Simulation summary

| crystal | symmetry | case | functional | remark | smallest silicon–oxygen separation at maximum stress between atoms that were neighbours at zero strain [Å] | d_max(Si–O) at peak stress over pairs that are neighbors at zero strain [Å] |
|---|---|---|---|---|---|---|
| trigonal silica | P3121 | α-quartz structure, in tension along [0001], other stresses relaxed | r2SCAN | past the first instability in r2SCAN | 1.76 | 1.78 |